Calculated properties

Calculations on Ca2N2F [C2/c] with r2SCAN yield an avg. Bader charge (Ca) of 1.48 e, an avg. Bader charge (N) of -1.04 e and an avg. Bader charge (F) of -0.89 e.
With r2SCAN+rVV10, we obtain for Na3ScU2Te6 [C2/m] an avg. Bader charge (Na) of 0.85 e, an avg. Bader charge (Sc) of 1.71 e, an avg. Bader charge (U) of 1.71 e and an avg. Bader charge (Te) of -1.28 e.
With r2SCAN, we obtain for LiSc2TaN4 [Fmm2] an avg. Bader charge (Li) of 0.89 e, an avg. Bader charge (Sc) of 1.90 e, an avg. Bader charge (Ta) of 2.54 e and an avg. Bader charge (N) of -1.81 e.
With r2SCAN+rVV10, we obtain for C5H4ClNO [Fdd2] an avg. Bader charge (C) of 0.38 e, an avg. Bader charge (H) of 0.23 e, an avg. Bader charge (O) of -1.23 e, an avg. Bader charge (N) of -1.34 e and an avg. Bader charge (Cl) of -0.23 e.
With r2SCAN, we obtain for PbTcO3 [Fd-3m] an avg. Bader charge (Pb) of 1.10 e, an avg. Bader charge (Tc) of 2.27 e and an avg. Bader charge (O) of -1.12 e.
With r2SCAN+U, we obtain for Sr2Cr2O5N [P4/mmm] an avg. Bader charge (Sr) of 1.62 e, an avg. Bader charge (Cr) of 2.02 e, an avg. Bader charge (O) of -1.24 e and an avg. Bader charge (N) of -1.08 e.
With r2SCAN+rVV10, we obtain for C8H6ClI [P1] an avg. Bader charge (C) of -0.04 e, an avg. Bader charge (H) of 0.07 e, an avg. Bader charge (I) of 0.12 e and an avg. Bader charge (Cl) of -0.26 e.
With r2SCAN+rVV10, we obtain for SnOF2 [Pca21] an avg. Bader charge (Sn) of 2.71 e, an avg. Bader charge (O) of -1.29 e and an avg. Bader charge (F) of -0.71 e.